First-principles data

Compound & Symmetry & System & Theory & Remark & Result \\
\hline
amorphous Ga$_2$O$_3$ & - & O atom (bonded to 4 Ga; 3.90 Å from the defect) at an O vacancy (charge +2; the missing O was bonded to 4 Ga; nearest metals Ga at 2.1 Å, Ga at 2.2 Å, Ga at 2.3 Å, Ga at 2.5 Å and Ga at 3.4 Å) & HSE06 on r²SCAN geometries & such values missed their lab check; a learned potential made the glass & ¹⁷O quadrupole coupling constant (C_Q) 3.65 MHz \\
the gas-phase ion-pair formation e⁻ + MgH(NEt2) → Mg(NEt2)⁺ (rearranged) + H⁻ + e⁻ & - & - & CCSD(T)//ωB97X-D3(BJ) & not checked against measurements & thermochemical onset at 0 K 8.85 eV \\
clean Ta(110) & - & O atom (bonded to 3 Ta of the surface; one of 3 alike) of reacted RuO4 (split into ORu (on Ta) and 3 × O (on Ta)), coverage 0.81 per nm² & PBEsol ΔSCF on r²SCAN+rVV10 geometries & not checked against measurements; other products may be lower & O 1s binding energy shift relative to O bonded to Ru in gas-phase RuO$_4$ (work function of the adsorbate-free surface added) -3.78 eV \\
clean Mo(110) & - & band of the symmetric C-H stretch of CH3 bonded to C (2 modes per cell) at the reacting site after the step AlMe2(OiPr) → AlMe(OiPr)* + Me*, 1.1 nm² cell & rev-vdW-DF2 & not checked against measurements; the product may have lower forms & infrared intensity I$_⊥$ (per cell, field perpendicular to the surface plane) 3.2 km/mol \\
amorphous gallium-zinc oxide (1:2 Ga:Zn) & - & O atom (bonded to 3 Ga; 2.68 Å from the defect) at an O vacancy holding one H (charge -1; as H on metal; the missing O was bonded to 1 Ga and 3 Zn; nearest metals Zn at 1.8 Å, Zn at 1.9 Å, Zn at 1.9 Å, Ga at 2.3 Å and Zn at 3.2 Å) & r2SCAN & not checked against measurements; a learned potential made the glass; metals trap two of the electrons, and in HSE06 such forms are almost never as stable as charge +1; without the cell's charged background, about 0.2 eV higher per unit of positive charge; with the core hole its sign may differ & initial-state O 1s core-level shift (CLS) from the mean O binding energy in the defect-free film 0.66 eV; change in the atom's initial-state O 1s binding energy on introducing the defect -0.25 eV \\
Ta(NH$_2$)I$_4$ + NH$_3$ → Ta(NH$_2$)$_2$I$_3$ + HI (gas-phase protonolysis) & - & - & ωB97X-D3(BJ) & - & Ta–I bond distance (reacting bond, first reactant) 2.67 Å; BO_Mayer(Ta–I) of the reacting bond in reactant 1 1.12; Hirshfeld stockholder charge of the first reactant's tantalum atom 0.44 e; separation between the H and N atoms of the second reactant's reacting bond 1.01 Å; Mayer bond index for the H-N bond that reacts in the second reactant 1.00 \\
Sc–O bond cleavage by HF in the scandium silicate cluster model Sc(OH)$_2$(H$_2$O)-OSi(OH)$_3$ in aqueous solution & - & 3 further explicit waters, etchant at 1 mol/L, a path on which the metal first binds the new group & ωB97M-V/C-PCM//B3LYP-D4 & this method missed its lab check; the change with temperature is unreliable; the metal has fewer neighbors than in many solids, so may react far more easily than its film; the metal may hold too few waters; ωB97M-V's barriers on metals are below measured ones; forms with a further bridge, which can be much lower, were left out & log10 of the Eyring rate constant per bond (s⁻¹) at 80 °C and 1 M etchant 4.5 \\
α-cristobalite SiO2(101) with 4.9 single silanols per nm² & - & band of the bend of OH bonded to Hf and Si (one mode per cell) at the reacting site before the step O-HfI3* + H2O → O-HfI2(OH)* + HI (earlier: HfI4 binds at O-H and loses I as HI), 1.6 nm² cell & PBEsol & not checked against measurements & infrared intensity I$_⊥$ (per cell, field perpendicular to the surface plane) 110 km/mol \\
glassy SiO_x at x = 1.5 (Si$_{44}$O$_{66}$ structural model) & - & one Ar atom, at one cell's bottleneck, in a ring of 6 Si and 6 O atoms, centred 1.95 Å from the nearest atom of the undisturbed glass, closest contact Ar to O 2.48 Å, at the transition state & r²SCAN+rVV10 & the glass is a bond-switching model & harmonic wavenumber ν̃ of the highest-frequency guest mode in a rigid glass matrix 300 cm^-1; harmonic wavenumber ν̃ of the 2nd highest guest mode in a rigid glass matrix 220 cm^-1 \\
sulfur-doped 4H-SiC (P6_3mc) containing 3.0×10²¹ cm⁻³ of substitutional S_C (6.25% of that sublattice) & - & periodic array of neutral dopants, site beside 4 Si (hexagonal), at the undoped r2SCAN lattice, site symmetry 3m, no spin-orbit coupling & HSE06 on r²SCAN geometries & not checked against measurements; the structure may be peculiar to so small a cell; another form is close in energy, and other methods may prefer it; one dopant per cell can't show mixed charge states & number of itinerant carriers in the host bands per dopant 0.00 \\
cubic AlP & F-43m, cubic & Al-site Cu at the 30° P-core Shockley partial, Burgers vector 1/6⟨112⟩, line along ⟨110⟩, glide plane (111), core structure: glide set, with its core atoms paired along the line, one defect per 15.5 Å of line & r2SCAN & not checked against measurements & Fermi level above the bulk VBM at which the defect in the bulk changes between charge states +1 and 0 0.10 eV; Fermi level above the bulk VBM at which the defect in the bulk changes between charge states 0 and -1 0.54 eV; Fermi level above the bulk VBM at which the defect in the bulk changes between charge states -1 and -2 1.17 eV \\
monoclinic ZrO$_2$ & P2$_1$/c, monoclinic & substitutional Os impurity at the Zr site (OsZr), charge -1, spin 1/2, about C1 symmetry, nucleus: Zr with 7 O at 2.06 to 2.26 Å, 3.19 Å from the atom with the most spin & PBEsol on HSE06 geometries & - & local spin population from Voronoi analysis 0.001 electrons \\